{"compound": "LaNi4Sb3O12", "space_group": "P1, triclinic", "method": "r²SCAN+U+rVV10", "formation energy [eV atom⁻¹]": -1.69}